{"formula": "Σ13(510) GB in Mo", "xc": "r²SCAN", "GB energy [J m-2]": 1.95, "excess volume per unit grain boundary area [Å]": 0.236, "GB resistance-area product (RA) [fΩ m²]": 0.5757}
{"formula": "Ru bicrystal boundary on (10-13)", "xc": "r2SCAN (relaxing)", "GB energy [J m-2]": 0.826, "excess volume per unit grain boundary area [Å]": 0.117}
{"formula": "Σ11 (332) coincidence site lattice (CSL) boundary in Cu", "xc": "PET-MAD (a learned potential)", "GB energy [J m-2]": 0.769, "excess volume per unit grain boundary area [Å]": 0.231}